crystal  space group  case  observed  theory  result
hexagonal GaHfZn  #189  -  -  PET-OMat-S (machine-learned potential)  ΔE_f -0.3 eV per atom
rhombohedral Bi₂Te₃  #166  2D form, 3 layers thick  Bi2Te3 (R-3m): ionisation energy = 5.3 eV (photoemission threshold)  r2SCAN+D4  ionisation energy 5.0 eV